DFT results

PBEsol+SOC gives the (11-20) facet of BaGdO2 (No. 166) (5.3 Å slab) a density of states within about 0.2 eV of the Fermi level of 0.727 states/eV per atom, a largest spin moment on one atom of 6.751 μB and a largest orbital moment on one atom, in size of 0.101 μB.
DFT-PBEsol gives the (10-10) facet of Cu5In (No. 189) (7.9 Å slab) a calculated band gap of 0.00 eV.
DFT-r2SCAN gives the (100) surface of Zr8Au (I4/mmm) (9.6 Å film) a surface energy of 1.81 J/m2.
DFT (LDA) predicts that a substitutional N impurity at the O site (N_O) (4-fold site) in zinc silicate (No. 164) (12.5% N doping) has a net spin moment of the cell of 1 μB and a largest spin moment on one atom of 0.197 μB.
DFT-PBEsol gives the (001) facet of CaMgIn (No. 62) (13.1 Å slab) a surface energy of 0.85 J/m2.
DFT-HSE06 predicts that the (101) facet of RhPd4Zn5 (No. 123) (8.9 Å slab) has a density of states within about 0.2 eV of the Fermi level of 0.263 states/eV per atom.
DFT-PBEsol predicts that the (11-20) facet of CaYSeS (No. 160) (4.0 Å slab) has a calculated band gap of 0.00 eV.
r²SCAN+rVV10 gives the (010) facet of NbFeGe (No. 62) (7.6 Å slab) a surface energy of 2.05 J/m2.
DFT (LDA) gives Mn2ZnGa (No. 225) a density of states within about 0.4 eV of the Fermi level of 0.787 states/eV per atom, a spin polarisation near the Fermi level of -54.85 % and a largest spin moment on one atom of 2.185 μB.
MACE-MPA-0 (machine-learned potential) gives the (100) facet of MgAc2O4 (No. 139) (9.8 Å slab) a surface energy of 1.04 J/m2.
DFT-PBEsol gives CaZnGe (No. 194) an energy of formation of -0.56 eV/atom.
BLYP gives the (110) facet of MgZnS2 (No. 122) (5.9 Å slab) an ionization energy of 5.74 eV.
optB88-vdW predicts that a neutral vacant Zn site (Va_Zn) (site 1 of 2) in Zr4Zn3Al (No. 123) (periodic cell with 32 atoms) has a density of states within about 0.4 eV of the Fermi level of 0.792 states/eV per atom.
LC-ωPBE gives LiMgFeO3 (No. 5) a calculated widest gap near the Fermi level of 8.902 eV, a calculated gap between filled and empty levels of 8.902 eV and a largest spin moment on one atom of 4.156 μB.
HSEsol predicts that the (11-20) surface of Hf2CSn (R3m) (8.2 Å film) has a work function of 3.76 eV.
DFT-r2SCAN predicts that RbLiSnF6 (No. 149) has a volume of 16.8 Å³/atom.
DFT-r2SCAN gives Mg4PdBi (No. 15) a lattice constant a of 8.081 Å, a lattice constant b of 12.68 Å, a lattice constant c of 5.613 Å, a density of 4.987 g/cm³, a mean distance to the nearest neighbour of 2.727 Å and a β of the conventional cell of 107.2 °.
DFT-PBEsol gives a substitutional W impurity at the Nb site (W_Nb) in L21 NbRu2Al (on 1 of 8 sublattice sites) a density of states within about 0.4 eV of the Fermi level of 0.218 states/eV per atom.
r²SCAN+SOC predicts that a neutral Ne interstitial in K2HSBr (P21/m) (40-atom cell, from the pure elements) (remark: doubtful: it includes the strain energy of another functional's geometry) has a defect formation energy of 0.35 eV.
PET-MAD-S 1.6 (machine-learned potential) gives K2NaPb2Cl8 (No. 2) an energy of formation of -1.63 eV/atom.
DFT-r2SCAN gives Sb substituting for Bi in Pd3Bi2S2 (I213) (1 in 8) a substitution energy of 0.05 eV.
GFN1-xTB (tight binding) predicts that Si2GeSn (P2/m) has a volume of 24.6 Å³/atom.
DFT-r2SCAN gives the (100) facet of copper germanium selenide (No. 36) (5.8 Å slab) an electron affinity of 4.40 eV.
DFT-r2SCAN gives a (110) film of RuPdGa2 (slab thickness of about 9 Å) a work function of 4.81 eV.